According to hybrid DFT (HSE06), tetragonal KGaTe2 (I-42d) has a calculated band gap of 2.13 eV. At the HSE06, with r2SCAN's spin-orbit correction level, icosahedral boron arsenide (B6As) shows a calculated energy gap of the photodiode's absorbing layer of 3.40 eV. At the HSE06+D3 level, trigonal HfSeS (P3m1) shows an E_f of -1.65 eV/atom. According to r2SCAN+rVV10, rhombohedral ScInS3 (R3m) has a cell volume per atom of 23.3 Å3/atom.